With r2SCAN+rVV10, we obtain for Hf(MeCp)2Me(OMe) adsorbed on Ru(0001), with a full layer of H in fcc hollows (coverage 0.63 per nm², intact) (remark: not checked against measurements) a binding energy to the surface (negative if bound) of -0.87 eV.
With ωB97M-V//r2SCAN+rVV10, we obtain for SiMe3(OMe) adsorbed on hydroxylated anatase TiO2(001), with 4.7 terminal OH per nm² (non-dissociative adsorption, θ = 0.78 nm⁻²) (remark: not checked against measurements; the real surface's reconstruction is left out) a binding energy to the surface (negative if bound) of -0.85 eV.
With r2SCAN+rVV10, we obtain for Ru(EtCp)2 adsorbed on amorphous SiO2 with 2.1 OSiMe3 and 2.1 OH per nm² (coverage 0.69 per nm², intact) (remark: not checked against measurements; one small patch, and a learned potential made the glass) a binding energy to the surface (negative if bound) of -0.84 eV.
Calculations on acetone adsorbed on Si(100)-(2×1), with one H on each dimer atom (non-dissociative adsorption, θ = 0.85 nm⁻²) with HSE06-D3//r2SCAN+rVV10 (remark: not checked against measurements; at best metastable, as a reacted form is lower in r2SCAN+rVV10) yield a binding energy to the surface (negative if bound) of -0.38 eV.
With r2SCAN+rVV10, we obtain for octafluorocyclobutane adsorbed on bare W(110) (coverage 0.88 per nm², intact) (remark: this method missed its lab check) a binding energy to the surface (negative if bound) of -0.41 eV.
Calculations on H2 adsorbed on the silicon-terminated (112) face of tetragonal MoSi2 already covered with 16.9 fluorine atoms per square nanometer (lateral cell area: 1.24 nm²) with rev-vdW-DF2 (remark: this method missed its lab check on clean surfaces; the surface itself rearranges; may include a further rebuilding of the surface) yield a ΔE_ads (negative for stable adsorption) of -0.09 eV and a ΔE_ads relative to the clean surface (positive = weaker adsorption) of -0.03 eV.
With HSE06-D3//r2SCAN+rVV10, we obtain for SiMe2(NMe2)2 adsorbed on amorphous Al2O3 with 7.2 OH per nm² (non-dissociative adsorption, θ = 0.90 nm⁻²) (remark: not checked against measurements; one small patch, and a learned potential made the glass; the surface is metastable, as it has a lower form) a binding energy to the surface (negative if bound) of -1.40 eV.
Calculations on (CH3)3CNH2 adsorbed on Ir(111) with r2SCAN+rVV10//rev-vdW-DF2 (remark: the same calculation in rev-vdW-DF2 missed its lab check) yield a ΔE_ads (negative for stable adsorption) of -1.83 eV and a ΔEf (vs. CH4(g), NH3(g), H2(g)) of 1.10 eV.
Calculations on NO on clean Ge(100)-p(2×2) with buckled dimers (non-dissociative adsorption, θ = 0.78 nm⁻²) with rev-vdW-DF2//r2SCAN+rVV10 (remark: the same calculation in r2SCAN+rVV10 missed its lab check) yield a binding energy to the surface (negative if bound) of -0.87 eV.
With HSE06-D3//r2SCAN+rVV10, we obtain for acetic acid adsorbed on bare α-MoO3(010) (non-dissociative adsorption, θ = 0.77 nm⁻²) a binding energy to the surface (negative if bound) of -0.44 eV.
With rev-vdW-DF2, we obtain for AlCpCl2 adsorbed on Al-terminated Al3Ta(110) (remark: this method missed its lab check) a ΔE_ads (negative for stable adsorption) of -2.46 eV and an energy of formation from Al(s), CH4(g), HCl(g) and H2(g) of 1.20 eV.
With RPBE//rev-vdW-DF2, we obtain for Mo((CH3)3CN)2(N(CH3)2)2 adsorbed on Mo(110) precovered with 1.7 N(CH3)2 per nm² (1.75 nm² cell) (remark: the same calculation in rev-vdW-DF2 missed its lab check on clean surfaces) a ΔE_ads (negative for stable adsorption) of 0.49 eV and a ΔE_ads relative to the clean surface (positive = weaker adsorption) of 0.92 eV.
Calculations on NF3 adsorption on AlN(0001) covered by NH2 on 0.75 and NH3 on 0.25 of the top Al atoms (non-dissociative adsorption, θ = 1.00 nm⁻²) with RPBE-D3//r2SCAN+rVV10 (remark: not checked against measurements; the slab has an unscreened polarization field) yield a binding energy to the surface (negative if bound) of -0.11 eV.
Calculations on Al(CH3CH(CH2)CH3)2(dmap) adsorbed on Al-terminated θ-CuAl2(001) (dmap: 1-dimethylamino-2-propoxide) with optB88-vdW//rev-vdW-DF2 (remark: the same calculation in rev-vdW-DF2 missed its lab check) yield a ΔE_ads (negative for stable adsorption) of -1.97 eV and a ΔE_form, energy zero set by solid Al and CH4, H2O, NH3 and H2 gases of 5.76 eV.
Calculations on cyclo[CH2CH2CH2CH2CH2CH2CHCH](ads) on Pt(111) with r2SCAN+rVV10//rev-vdW-DF2 (remark: the same calculation in rev-vdW-DF2 missed its lab check) yield a ΔE_ads (negative for stable adsorption) of -2.17 eV and a formation energy (reference species: CH4(g), H2(g)) of 5.56 eV.
With rev-vdW-DF2, we obtain for adsorbed TiCl4 on the silicon-terminated (111) surface of C54-phase TiSi2 already bearing 17.6 titanium adatoms per square nanometer (lateral cell area: 1.36 nm²) (remark: this method missed its lab check on clean surfaces; it may split as it lands) a ΔE_ads (negative for stable adsorption) of -5.90 eV and a ΔE_ads relative to the clean surface (positive = weaker adsorption) of -5.13 eV.